PBE+D3(BJ) run on trigonal ordered In0.5Ga0.5Se [P3m1], atomically thin sheet, 1 layer (remark: doubtful) finished: E_vac − E_CBM = 4.2 eV
PBEsol run on emplectite CuBiS2, (010) surface, 5.8 Å film finished: E_vac − E_CBM = 4.3 eV
PBEsol run on rhombohedral As1 Ga1 In1 N1 [R3m], (11-20) surface, 7.2 Å film finished: E_vac − E_CBM = 4.4 eV
PBE run on rutile TiO2 [P42/mnm], (100) surface, 13.9 Å film finished: E_vac − E_CBM = 5.4 eV; vs observed: TiO2 (rutile, P42/mnm): electron affinity = 4 eV
PBEsol run on molybdic anhydride, phosphorus on the oxygen site (P_O) (site 1 of 3) in a sheet, 8.33% P (remark: doubtful) finished: E_vac − E_CBM = 6.9 eV
PBE run on cubic F6 Ge1 K1 Na1 [F-43m], (110) surface, 5.9 Å film finished: E_vac − E_CBM = 2.8 eV
PBE0@PBE run on monoclinic Ge1 Si2 [C2/m], (010) surface, 7.8 Å film, hydrogen-capped finished: E_vac − E_CBM = 2.8 eV
r²SCAN run on monoclinic Cd1 Pb3 Te4 [C2/m], (100) surface, 14.6 Å film finished: E_vac − E_CBM = 3.2 eV
PBE run on Cd2Hg2S3Se [P3m1], (11-20) surface, 4.3 Å film finished: E_vac − E_CBM = 4.0 eV
HSE06 run on hexagonal boron monoarsenide [P6_3/mmc], atomically thin sheet, 1 layer finished: E_vac − E_CBM = 4.0 eV
r²SCAN run on tetragonal niobium monophosphide [I4_1md], (110) surface, 8.2 Å film finished: E_vac − E_CBM = 3.9 eV
PBE run on monoclinic C1 Ge1 Si4 [Cm], (010) surface, 3.6 Å film finished: E_vac − E_CBM = 4.2 eV
LDA run on Al2NP [P3m1], (11-20) surface, 3.5 Å film finished: E_vac − E_CBM = 3.2 eV
PBE run on zinc monoselenide, (10-10)-oriented slab, about 14 Å thick finished: E_vac − E_CBM = 4.0 eV
LDA run on monoclinic magnesium metasilicate [C2/m], (100) surface, 15.5 Å film finished: E_vac − E_CBM = 3.7 eV
HSE06 run on rhombohedral Al1 Cd1 In1 O4 [R3m], (11-20) surface, 5.0 Å film finished: E_vac − E_CBM = 4.3 eV
PBE run on orthorhombic ordered Sn0.5Si0.5O2 [Cmmm], (010) surface, 15.9 Å film finished: E_vac − E_CBM = 5.3 eV
BLYP+D3(BJ) run on LaSO [Cmce], (110) surface, 10.7 Å film finished: E_vac − E_CBM = 1.2 eV
r²SCAN run on trigonal Hf1 S6 Zr2 [P-3m1], (11-20) surface, 9.4 Å film finished: E_vac − E_CBM = 4.9 eV
LDA run on GeTe, (11-20) film, about 13 Å thick, with Sn for the outermost Ge finished: E_vac − E_CBM = 4.2 eV
PBE run on rhombohedral Ag1 Gd1 S2 [R3m], (11-20) surface, 6.6 Å film finished: E_vac − E_CBM = 3.8 eV
HSE06@PBE run on zinc telluride, (10-10)-oriented slab, about 11 Å thick, with S for the outermost Te finished: E_vac − E_CBM = 3.6 eV
PBEsol run on ilmenite-type zinc metatitanate, (0001) surface, 9.2 Å film finished: E_vac − E_CBM = 3.4 eV
PW91 run on orthorhombic ordered Ba3Si0.5Ge0.5I2 [Fdd2], (010) surface, 10.7 Å film finished: E_vac − E_CBM = 1.3 eV